First-principles data

According to r2SCAN+rVV10, the band of the N-C stretch of CH3 bonded to N (mixed with the C-C stretch of CH3 bonded to C; the 3rd highest in wavenumber of 3 such; 2 modes per cell) at the reacting site after the step O-H* + Hf(NEtMe)4 → O-Hf(NEtMe)3* + HNEtMe on OH-terminated amorphous SiO<sub>2</sub> (4.1 OH nm⁻²) (in-plane cell area of 1.5 nm²) (remark: such values missed their lab check in r2SCAN+rVV10; one small patch, and a learned potential made the glass; the product may have lower forms) has a harmonic wavenumber (intensity-weighted mean) of 1009 cm-1. According to DFT (PBEsol), the band of the rock of CH2 bonded to C and N (mixed with the rock of CH3 bonded to C; 4 modes per cell) at the reacting site after the step Hf(NEtMe)4 → Hf(NEtMe)3* + NEtMe* on clean silicon (100) surface with p(2×2) dimer buckling (in-plane cell area of 1.2 nm²) (remark: the product may have lower forms) has a harmonic wavenumber (intensity-weighted mean) of 764 cm-1. According to rev-vdW-DF2, the band of the antisymmetric Al-F stretch of F bonded to two Al (mixed with the motion of the slab's own bonds; skeletal bend at Al bonded to three F and three O; the lower in wavenumber of 2 such; 8 modes per cell) on fluorinated α-Al2O3(0001), with 15.3 bridging F per nm² (1.4 nm² cell) (remark: such values missed their lab check in r2SCAN+rVV10; less sure, as it couples to atoms that were held) has a harmonic wavenumber (intensity-weighted mean) of 490 cm-1. At the HSE06 at r2SCAN's lattice level, Be on Hf's site in monoclinic HfO2 (P21/c) (charge -2, C1 symmetry, local vibrational mode: the 2nd highest of 2) (remark: its lab check passed, but had no case like this; may lie within the host's longitudinal optical band) shows a harmonic wavenumber of 879 cm-1. At the r2SCAN+rVV10 level, the band of the rock of SiH3 bonded to Ge (2 modes per cell) at the reacting site after the step SiH4(g) → SiH3* + H* (at two bonded surface atoms (bare Ge and bare Ge)) on H/Ge(110) (H-capped everywhere but the reacting site) (in-plane cell area of 1.4 nm²) (remark: the product may have lower forms) shows a harmonic wavenumber (intensity-weighted mean) of 504 cm-1 and a harmonic wavenumber with D in place of H of 375 cm-1. At the RPBE at r2SCAN's lattice level, substitutional hafnium on the silicon site paired with substitutional carbon on the silicon site in beta-Si<sub>3</sub>N<sub>4</sub> (P6<sub>3</sub>/m) (charge +1, C1 symmetry, local vibrational mode: the highest of 3, mainly a stretch of N-C) shows a harmonic wavenumber of 1365 cm-1.